formula & symmetry & functional & result \\
\hline
CoPt5 & P4/mmm & MACE-MPA-0 (machine-learned potential) & single-crystal elastic constant C44 78.11 GPa; ν$_{VRH}$ 0.371; polycrystalline longitudinal elastic wave velocity v$_{l}$ 4.297 km/s; polycrystalline shear wave velocity 1.946 km/s; Debye temperature derived from elastic moduli 264.7 K \\
Pb$_{4}$HgO$_{5}$ & I4/m & SevenNet-0 (machine-learned potential) & atomic volume 18 Å³/atom \\